Compound	Space group	System	Theory	Remark	Result
CrAu3	Pm-3m	spins up-up-down	DFT-PBEsol	-	density of states within about 0.4 eV of the Fermi energy 0.449 states/eV per atom; spin polarisation of the electronic states near the Fermi level 1.56 %; largest on-site spin moment 3.674 μ_B; energy relative to the ferromagnetically initialized state 23.26 meV per Cr atom
monoclinic AuCl3	P2_1/c	+0.5% equibiaxial strain in (001)	rev-vdW-DF2	-	effective mass of electrons 1.77 m0
orthorhombic BiCoLa2Ca	Imma	-0.5% equibiaxial strain in (001)	SevenNet-l3i5 (machine-learned potential)	-	V/N 31.2 Å3/atom
monoclinic Ag5LaTe4	C2/m	-	DFT-PBEsol	-	ΔE_f -0.36 eV/atom
hexagonal Co6MnV	P-6m2	-	PET-OMat-S (machine-learned potential)	without LO-TO splitting	highest-frequency Γ mode without LO–TO splitting 298 cm^-1
hexagonal Ni5La	P6/mmm	in the PuNi5 lattice	BEEF-vdW	-	density of states within about 0.2 eV of the Fermi energy 0.926 states/eV per atom; spin polarisation of the electronic states near the Fermi level -36.59 %; largest on-site spin moment 0.340 μ_B
orthorhombic TiWSi2	Pmn2_1	-2.4% equibiaxial strain in (010)	DFT (LDA)	-	density of states within about 0.2 eV of the Fermi energy 0.601 states/eV per atom; strain energy per atom 17.79 meV per atom; average in-plane normal stress (+ tensile, − compressive) -8.499 GPa
tetragonal Li2CsI3	P-4m2	-	AM05	-	C33 17.43 GPa; C44 6.27 GPa; Voigt-Reuss-Hill Poisson ratio ν_VRH 0.300; aggregate compressional wave velocity V_P 2.278 km s⁻¹; transverse elastic wave velocity in the polycrystal 1.217 km s⁻¹; Debye characteristic temperature from elastic data 119.3 K